1. tetragonal SrInP (P4/nmm): DFT-r2SCAN density of states within about 0.2 eV of the Fermi level 0.214 states/eV per atom
2. orthorhombic In8PAs3Sb4 (Pmm2), Si_In defect (site 8 of 8), 1 in 16: GAM (remark: doubtful: it includes the strain energy of another functional's geometry) substitution energy 0.86 eV
3. tetragonal Mg3Y2 (P4/mmm), V_Y⁰ defect (8-fold site), 40-atom cell: r2SCAN+SOC density of states within about 0.4 eV of the Fermi level 0.794 states/eV per atom
4. monoclinic B4P2AsSb(010) (Cm), 5.0 Å film: DFT-HSE06 theoretical band gap 0.52 eV
5. MgAg2Cu (I-4m2), (100) surface, 3.9 Å film: DFT-HSE06 density of states within about 0.2 eV of the Fermi level 0.338 states/eV per atom
6. tetragonal Pd5Au4Bi (P4/mmm): DFT-HSE06 (remark: doubtful: it includes the strain energy of another functional's geometry) formation energy -0.20 eV per atom
7. cubic MgZrPd2 (Fm-3m): DFT-r2SCAN formation energy -0.71 eV per atom
8. Cu2AgSn3Sb3 (R3): HISS density of states within about 0.4 eV of the Fermi level 0.359 states/eV per atom
9. Mn8GaGe3 (Amm2): DFT-r2SCAN net magnetic moment 2.37 μB per atom
10. Ga2AlN2P (C2): DFT-r2SCAN volume 13.8 Å³ per atom
11. Ti2Pd, (101)-oriented slab, about 12 Å thick, with Bi for the outermost Ti: DFT-r2SCAN work function 4.40 eV
12. tetragonal LiCaAs (P4/nmm): DFT-r2SCAN theoretical smallest direct gap 1.457 eV
13. tetragonal CaRhSiN(100) (P4/nmm), 5.8 Å film: r2SCAN+D3(BJ) density of states within about 0.2 eV of the Fermi level 0.304 states/eV per atom
14. orthorhombic EuHfS3(100) (Pnma), 14.1 Å film: DFT-r2SCAN electron affinity 4.17 eV
15. rhombohedral CrNbCN(11-20) (R3m), 4.6 Å film: PBEsol+DMFT largest lasting moment of a d shell in the paramagnet 0.715 μB, largest instantaneous moment of a d shell 2.087 μB, mass enhancement of the quasiparticles 1.499
16. MgPdAuZn, (110) film, about 13 Å thick: BEEF-vdW density of states within about 0.2 eV of the Fermi level 0.393 states/eV per atom